Sc$_3$IBr$_7$ (Cm, no. 8) by r2SCAN+rVV10 -> magnitude of the spin contribution to the scandium magnetic moment in the presence of SOC 0.22 μB, total spin magnetization with SOC 1.00 μB per formula unit
V$_2$HfB$_4$ (Immm, no. 71) by r²SCAN -> NN B–B separation 1.80 Å, closest V–B contact distance 2.26 Å, closest Hf–B contact distance 2.41 Å
Sr2MgAg2 (C2/c) by r²SCAN -> mean Bader charge on strontium atoms 1.27 e, mean Bader charge on magnesium atoms 0.67 e, mean Bader charge on silver atoms -1.61 e
Tutton salt Rb$_2$Co(SO$_4$)$_2$·6H$_2$O by HSE -> calculated minimum direct band gap 5.13 eV
Pd$_5$Te (C2/m, no. 12) by r²SCAN -> interband ε$_2$ averaged over 800–2500 nm 37
MoTiCrO$_6$ (P4$_2$nm, no. 102) by r2SCAN+U -> calculated minimum direct band gap 1.24 eV
RuCaB$_4$ (Pbam, no. 55) by r²SCAN -> mean Bader charge on calcium atoms 1.38 e, mean Bader charge on ruthenium atoms 0.16 e, mean Bader charge on boron atoms -0.38 e
MnHg$_2$Rb$_3$Cl$_9$ (P-3m1, no. 164) by r2SCAN+U+rVV10 -> V$_{zz}$ at the Mn nucleus 0.177 ×10²¹ V/m², electric field gradient asymmetry η at the manganese nucleus 0.14, Mn quadrupolar coupling constant C$_Q$ (absolute value) 1.41 MHz, highest NQR transition frequency for Mn 0.422 MHz